* MgBeSe₂ (Cm): r2SCAN shifted to the HSE06 gap refractive index at 589 nm (nearly perpendicular to the bc plane) 2.30, refractive index at 589 nm (along b) 2.31, refractive index at 589 nm (at 6° from c) 2.32
* RaZn₂As₂ (I4/mmm): r²SCAN distance to the next valence band 0.10 eV
* VTe₄O₁₂ (P1): r²SCAN field gradient Vzz (V) 4.48 ×10²¹ V/m², field gradient's asymmetry (V) 0.95, quadrupole coupling size (V) 5.64 MHz, highest NQR line (V) 1.09 MHz
* TlInZrBr₆ (P3̄1c): r2SCAN+rVV10 field gradient Vzz (Tl) 4.38 ×10²¹ V/m², field gradient's asymmetry (Tl) 0.00, field gradient Vzz (In) 2.20 ×10²¹ V/m², field gradient's asymmetry (In) 0.00, quadrupole coupling size (In) 41.0 MHz, highest NQR line (In) 6.83 MHz
* C₂H₈N₄O₆Zn (P1̄): r2SCAN+rVV10 bulk modulus 27 GPa
* Ca₄Cu₃Zn₂As₅ (P6₃/mmc): r²SCAN nearest neighbours (Cu–As) 2.40 Å, nearest neighbours (Zn–As) 2.52 Å, nearest neighbours (Ca–As) 3.01 Å
* RbTaTeO₆ (P3̄1c): r²SCAN electron mass (in the ab plane) 0.52 m_e
* Mn₂Ga₂S₅ (P3̄m1): r2SCAN+rVV10 bulk over shear modulus 1.85, longitudinal sound speed 4.61 km/s, transverse sound speed 2.58 km/s, mean sound speed 2.88 km/s, Debye temperature 317 K, minimum lattice thermal conductivity 0.74 W/(m K)
* KNaMnO₂ (Cccm): r2SCAN+U field gradient Vzz (Na) -1.85 ×10²¹ V/m², field gradient's asymmetry (Na) 0.81, quadrupole coupling size (Na) 4.65 MHz, highest NQR line (Na) 2.57 MHz, field gradient Vzz (Mn) 4.16 ×10²¹ V/m², field gradient's asymmetry (Mn) 0.36
* C11H14N4O9Zn (P-1): r2SCAN+rVV10 electron effective mass 16.00 m_e
* C₈H₉NO₄S (P1̄): r2SCAN+rVV10 bulk over shear modulus 2.37, longitudinal sound speed 3.44 km/s, transverse sound speed 1.79 km/s, mean sound speed 2.00 km/s, Debye temperature 279 K, minimum lattice thermal conductivity 0.86 W/(m K)
* C₂₄H₃₆CoN₂O₈ (P1): r2SCAN+rVV10 electrons per atom (filled shells, N 2p) 3.3, band centre from the valence band top (filled shells, N 2p) -5.34 eV, electrons per atom (filled shells, H 1s) 0.6, band centre from the valence band top (filled shells, H 1s) -6.15 eV, electrons per atom (filled shells, Co 3d) 7.3, band centre from the valence band top (filled shells, Co 3d) -1.72 eV
* Ba₂EuPaO₆ (P2₁/c): r²SCAN formation energy -3.45 eV/atom
* Ba₂Au₇Zn (P4̄m2): r²SCAN volume 24.2 Å³/atom
* Ba₃Sn₄P₆ (P2₁/m): r2SCAN+rVV10 mean Bader basin volume (Ba) 28.4 Å³, mean Bader basin volume (Sn) 23.6 Å³, mean Bader basin volume (P) 32.5 Å³
* SrPdIn₄ (Cmcm): r²SCAN interband ε2 (0.5 eV) 87, interband ε2 (0.75 eV) 54, interband ε2 (1 eV) 39, interband ε2 (1.25 eV) 39, interband ε2 (1.5 eV) 31, interband ε2 (2 eV) 18